DFT results

a vacancy of Mo in free-standing monolayer 2H-MoTe2 by HSE06 hybrid DFT => most positive stable charge state 1 e, minimum stable charge state -1 e
additional scandium atom in the amorphous Si₃N₄ matrix, charge +3, mean over cells' lowest sites by r2SCAN meta-GGA (remark: this method missed its lab check; a learned potential made the glass; the guest binds to a flaw of the glass in some cells) => distance from Sc to its nearest neighbor 2.01 Å
bare C54-TiSi2(001), surface Ti atom (bonded to 8 Si, and to C and Co of the adsorbate; level with the adsorbate-free surface's top heavy atom) beside reacted CoCp(CO)2 (split into C5H5Co (on Si and Ti), CO (on Ti) and CO (on Si and Ti)), coverage 0.64 per nm² by r2SCAN ΔSCF on r2SCAN+rVV10 geometries (remark: its lab check passed, but had no case like this; the thin slab distorts; the surface is metastable, as it has a lower form; its calibration, in a metal, may not carry over; other products may be lower) => Ti 2p3/2 XPS peak position on a Fermi-referenced binding-energy scale calibrated with one measured line 453.63 eV
monoclinic HfO₂ (P21/c), clamped to the polar phase's (001) plane at -3% biaxial strain, in its own lowest orientation by r2SCAN meta-GGA (remark: not checked against measurements) => minimum pseudocubic lattice parameter 4.879 Å, intermediate pseudocubic lattice parameter 5.089 Å, pseudocubic long-axis length 5.412 Å